OsMgO4 in No. 65, (010) surface, 13.0 Å thick film | SevenNet-0+D3(BJ) (machine-learned potential) | surface energy σ: 0.70 J/m^2
MoPtNi2 in I-4m2, (100) surface, 5.4 Å film | r2SCAN+rVV10 | surface energy σ: 3.13 J/m^2
germanium ditelluride (GeTe2) in No. 122, (110) surface, 8.2 Å thick film | DFT-PBEsol | surface energy σ: 0.31 J/m^2
rutile vanadium dioxide in No. 136, (001) surface, 4.2 Å thick film | MACE-MPA-0 (machine-learned potential) | surface energy σ: 1.39 J/m^2
TiHf2NbO8 in Cmmm, (100) surface, 10.1 Å film | MACE-MPA-0 (machine-learned potential) | surface energy σ: 0.82 J/m^2
Cr2Ti3N5 in No. 71, (001) surface, 7.3 Å thick film | DFT-r2SCAN | surface energy σ: 2.86 J/m^2
Sn3Y5 in No. 140, (101) surface, 13.5 Å thick film | MS-B86bl (remark: doubtful: it includes the strain energy of another functional's geometry) | surface energy σ: 0.95 J/m^2
TaV5C6 in C2/m, (010) surface, 13.3 Å film | WC (remark: doubtful: it includes the strain energy of another functional's geometry) | surface energy σ: 3.26 J/m^2
Fe3RhPd2 in Cmmm, (100) surface, 3.8 Å film | DFT-r2SCAN (remark: doubtful: it includes the strain energy of another functional's geometry) | surface energy σ: 1.99 J/m^2
ordered GaP0.2Sb0.8 in No. 44, (100) surface, 8.5 Å thick film | DFT (LDA) (remark: doubtful: it includes the strain energy of another functional's geometry) | surface energy σ: 0.67 J/m^2
In3Mg4 in No. 176, (0001) surface, 7.9 Å thick film | HISS (remark: doubtful: it includes the strain energy of another functional's geometry) | surface energy σ: 0.42 J/m^2
Pd7Nb in No. 139, (100) surface, 9.8 Å thick film | PET-MAD-S 1.6 (machine-learned potential) | surface energy σ: 1.94 J/m^2
ordered Rb0.5K2.5As in No. 156, (11-20) surface, 5.8 Å thick film | DFT-PBEsol | surface energy σ: 0.17 J/m^2
BiGa2In6 in No. 12, (010) surface, 9.4 Å thick film | PET-OMAD-S (machine-learned potential) | surface energy σ: 0.43 J/m^2
MoW3Ta3 in No. 160, (11-20) surface, 4.5 Å thick film | DFT-PBEsol | surface energy σ: 3.09 J/m^2
In4Rh2IrBa in No. 166, (10-10) surface, 3.9 Å thick film | r2SCAN+SOC (remark: doubtful: it includes the strain energy of another functional's geometry) | surface energy σ: 0.99 J/m^2
Al3Cu2NiHf2Sc in No. 38, (010) surface, 22.3 Å thick film | DFT-r2SCAN | surface energy σ: 2.26 J/m^2
BiAu2Pd2 in No. 127, (100) surface, 10.8 Å thick film | DFT-r2SCAN | surface energy σ: 0.99 J/m^2
Al2GaAsSb2 in No. 8, (010) surface, 6.4 Å thick film | N12 | surface energy σ: 0.54 J/m^2
RhNb in No. 11, (010) surface, 9.1 Å thick film | DFT-r2SCAN | surface energy σ: 2.44 J/m^2
Mg5Pt2 in C2/c, (001) surface, 11.2 Å film | DFT-HSE06 (remark: doubtful: it includes the strain energy of another functional's geometry) | surface energy σ: 1.28 J/m^2
HgSn2S3 in No. 139, (100) surface, 5.9 Å thick film | r2SCAN+SOC (remark: doubtful: it includes the strain energy of another functional's geometry) | surface energy σ: 0.45 J/m^2
RuCo2Cu in I-4m2, (100) surface, 5.3 Å film | DFT-PBEsol | surface energy σ: 2.71 J/m^2
Zr2HfCN2 in No. 139, (110) surface, 4.6 Å thick film | DFT-r2SCAN | surface energy σ: 1.77 J/m^2
Ga5Co6Ge in No. 65, (010) surface, 18.1 Å thick film | DFT-PBEsol | surface energy σ: 1.47 J/m^2
indium(III) oxide (In2O3) in No. 148, (11-20) surface, 11.1 Å thick film | DFT-PBEsol | surface energy σ: 1.20 J/m^2
AlNiCoTa in No. 216, (110) surface, 6.3 Å thick film | DFT (LDA) (remark: doubtful: it includes the strain energy of another functional's geometry) | surface energy σ: 2.32 J/m^2
Sn6Co4Ca in No. 121, (001) surface, 4.6 Å thick film | DFT-HSE06 (remark: doubtful: it includes the strain energy of another functional's geometry) | surface energy σ: 1.26 J/m^2
Zr6PtPd in I4/mmm, (100) surface, 4.7 Å film | r2SCAN+D3(BJ)-ATM (remark: doubtful: it includes the strain energy of another functional's geometry) | surface energy σ: 1.77 J/m^2
CdZn3Se2Te2 in P3m1, (11-20) surface, 10.5 Å film | DFT (LDA) (remark: doubtful: it includes the strain energy of another functional's geometry) | surface energy σ: 0.27 J/m^2
AlGa5Mn6 in No. 65, (010) surface, 5.7 Å thick film | PET-OMat-S (machine-learned potential) | surface energy σ: 1.32 J/m^2
BiCs2F6 in No. 225, (111) surface, 16.1 Å thick film | DFT (LDA) (remark: doubtful: it includes the strain energy of another functional's geometry) | surface energy σ: 0.10 J/m^2